Compound  Symmetry  System  Theory  Result
Ag2GaAl3  P21/m  -  r²SCAN  theoretical band gap 0.00 eV
C7H19CoN12  P-1, no. 2  -  r²SCAN + spin-orbit coupling  valence-band spin-splitting energy 0.00 meV; valence-band spin-splitting coefficient α 0.00 eV Å; spin splitting ΔCB 0.00 meV; coefficient α of the linear-in-k spin splitting in the conduction band 0.00 eV Å
MnPd14Sb  P4/mmm, no. 123  Sb-121 Mossbauer data  r²SCAN  Sb Mössbauer shift δ (w.r.t. InSb) 1.91 mm/s; Sb quadrupole interaction eQV_zz 1.42 mm/s; Vzz at the Sb nucleus -3.23 ×10²¹ V/m²; Sb-site field-gradient asymmetry parameter 0.00
C19H14Cl2O3  P2_1, no. 4  -  r²SCAN+rVV10  Cl 3p electron count per atom (filled states) 5.1; DOS-weighted average of E − E_VBM over occupied Cl 3p states -3.11 eV
CaNi3AlB  P6/mmm, no. 191  -  r²SCAN  luminous transmittance T_lum for a 10 nm thin film 33 %; hyperbolic bandwidth 0.00 eV; average interband contribution to Im(ε) in the 800–2500 nm range 38
KPb2(CO3)2F  P6_3/mmc, no. 194  -  r²SCAN+rVV10  average QTAIM atomic volume of K 17.5 Å³; average QTAIM atomic volume of Pb 20.2 Å³; average QTAIM atomic volume of C 3.3 Å³; average QTAIM atomic volume of O 14.1 Å³; average QTAIM atomic volume of F 16.3 Å³
RbCuI2Br6  P-1, no. 2  -  r²SCAN+rVV10  energy separation between the two highest valence bands 0.05 eV
Tl3UBr2Cl6  C2/m, no. 12  -  r²SCAN+rVV10  electron DOS mass mde 7.5 mₑ; conduction-band effective DOS at 300 K 5.1e+20 cm^-3; separation between the lowest conduction band and the next one of the same spin 0.00 eV; energy separation to the opposite-spin conduction band minimum 0.27 eV; hole effective mass 1.8 mₑ; valence-band density-of-states effective mass 2.3 mₑ
ThCr2Si2-type NdCo2P2  -  -  r²SCAN  Co site magnetic moment without 4f moments 0.88 μ_B
K5HCl4  Immm, no. 71  -  r²SCAN + spin-orbit coupling  r2SCAN+SOC band gap 4.27 eV
Cs2Rb4ZnFeO5  Cm, no. 8  -  r²SCAN+U  Néel point 1.4 K; TMF 3.5 K; Weiss constant θ -3.5 K; spin-wave bandwidth 0.45 meV; maximum magnon propagation speed 0.38 km s⁻¹
SrNdCuSe3  Cmcm, no. 63  -  r²SCAN+rVV10  electron DOS mass mde 0.74 mₑ; conduction-band effective DOS at 300 K 1.6e+19 cm^-3; E_CB2 − E_CB1 0.34 eV; hole effective mass 0.96 mₑ; valence-band density-of-states effective mass 1.3 mₑ; NV (300 K) 3.9e+19 cm^-3
HfCoAl2  Cmcm  -  r²SCAN  magnitude of the Co quadrupole coupling constant 29.7 MHz; highest ν_NQR(Co) 6.25 MHz; Vzz at the Al nucleus 1.83 ×10²¹ V/m²; Al-site field-gradient asymmetry parameter 0.11; magnitude of the Al quadrupole coupling constant 6.48 MHz; highest ν_NQR(Al) 1.94 MHz
SrAg2TeSe  P3m1  -  r²SCAN+rVV10  pressure coefficient of the band gap dE_g/dP 26.8 meV/GPa; theoretical change in band gap per unit volumetric strain -1.36 eV; theoretical hydrostatic deformation potential of the lowest direct gap (dE/d ln V) -1.36 eV; incompressibility K 50.5 GPa
Y4IrSn3  Pmm2, no. 25  -  r²SCAN  theoretical band gap 0.00 eV
Pt6Zn8Ga  R-3, no. 148  -  r²SCAN  hyperbolic bandwidth 0.00 eV; average interband contribution to Im(ε) in the 800–2500 nm range 39